Computed values

PBEsol gives Rb₂Na₂Cu₂SbP [Pm] a calculated density of 3.963 g/cm3, an average nearest-neighbor distance of 2.739 Å, a cell length a of 5.626 Å, a b of 5.442 Å, a c lattice constant of 7.241 Å and a conventional-cell β of 110.1 deg.
HSE06 gives SrPbHf₂O₆ [Cm] a calculated density of 8.257 g/cm3, an average nearest-neighbor distance of 2.139 Å, a cell length a of 11.08 Å, a b of 5.609 Å, a c lattice constant of 5.521 Å and a conventional-cell β of 118.7 deg.
PBEsol gives Li₂AlGaSeTe₃ [P1] a calculated density of 4.273 g/cm3, an average nearest-neighbor distance of 2.525 Å, a cell length a of 6.169 Å, a b of 6.290 Å, a c lattice constant of 7.170 Å and an avg. distance from Al to its 4 NNs of 2.565 Å.
r²SCAN predicts that AgAu₂Sn [Cmc2₁] has a calculated density of 12.86 g/cm3, an average nearest-neighbor distance of 2.789 Å, a cell length a of 3.374 Å, a b of 10.73 Å, a c lattice constant of 8.855 Å and an avg. distance from Au to its 8 NNs of 2.884 Å.
PBEsol predicts that Dy2IrRu3Si4 [C222] has a calculated density of 9.539 g/cm3, an average nearest-neighbor distance of 2.513 Å, a cell length a of 5.819 Å, a b of 9.590 Å, a c lattice constant of 5.819 Å and an avg. distance from Ru to its 4 NNs of 2.357 Å.